Simulation summary

formula, system, theory, remark, electric quadrupole coupling constant C_Q of the O-17 nucleus [MHz], ηQ
underdense amorphous InGaZnO4 of density 5.53 g/cm³, "O atom (bonded to 3 In and 1 Zn; 2.80 Å from the defect) at interstitial H (charge -1; as H on metal; nearest metals Zn at 1.6 Å, Zn at 1.7 Å, Zn at 2.9 Å, Zn at 3.1 Å and In at 3.3 Å)", DFT-r2SCAN, such values missed their lab check; a learned potential made the glass; usually not the lowest form at this charge, 1.89, 0.77